{"formula": "ferroelectric LiTaO3", "case": "tantalum-site bismuth", "xc": "DD-RSH-CAM", "remark": "this charge state isn't settled", "shortest Bi–O separation, defect charge +2 [Å]": 1.98, "displacement of Bi from the lattice site in charge state +2 [Å]": 0.26, "shortest Bi–O separation, defect charge +1 [Å]": 2.00, "displacement of Bi from the lattice site in charge state +1 [Å]": 0.18, "shortest Bi–O separation, defect charge 0 [Å]": 2.02, "displacement of Bi from the lattice site in charge state 0 [Å]": 0.05}